DFT results

r2SCAN predicts that interstitial fluorine at the Σ3 (111)[1-10] symmetric tilt GB in IrAl (CsCl structure type) (best interstitial site found, one segregated atom per 0.62 nm² of boundary plane) (remark: not checked against measurements) has a segregation energy from an interstitial site in bulk IrAl (negative if bound) of -3.06 eV.